First-principles data

When an In atom (bonded to 5 O; 2.75 Å from the defect) at an O vacancy holding one H (charge +1; as H on metal; the missing O was bonded to 2 In and 2 Ga; nearest metals Ga at 1.9 Å, In at 2.2 Å, Ga at 2.6 Å, In at 2.8 Å and In at 3.5 Å) in amorphous InGaZnO4 (cooled at 270 K/ps) is calculated with HSE06 on r²SCAN geometries (remark: such values missed their lab check, which had only other elements; a learned potential made the glass), the indium-115 quadrupolar coupling C_Q is 256 MHz.